Calculated properties

Formula; Symmetry; System; Functional; Result
zinc-blende GaAs; F-43m; Se on As's site next to Sn on Ga's site, charge 0, atom: Se with 3 Ga at 2.46 Å and 1 Sn at 3.17 Å, part of the defect; DFT-r2SCAN; ground-state Bader charge of Se -0.77 e
ZnSe; -; complex of a Se-site vacancy and a Zn-site vacancy (V_Se–V_Zn), charge state 0; DFT-r2SCAN; "Se Bader charge (mean of 3 atoms, 2.9 Å from defect centre) -0.74 e; Zn Bader charge (mean of 3 atoms, 3.6 Å from defect centre) 0.77 e; Zn Bader charge (mean of 6 atoms, 4.1 Å from defect centre) 0.79 e; Zn Bader charge (mean of 3 atoms, 4.9 Å from defect centre) 0.79 e; Se Bader charge (one atom, 5.1 Å from the defect center) -0.80 e"